Calculated properties

r2SCAN+rVV10 run on vacuum-separated HfO2 (110) slab containing 8 cation planes and constructed from the tetragonal structure (space group P42/nmc), indexed with a = 3.6 Å, b = 3.6 Å, c = 5.2 Å, slab cell relaxed in plane, per-area values normalized to the as-cut area, no adsorbates (remark: not checked against measurements) finished: absolute vacuum-level difference between the two surfaces = 0.08 eV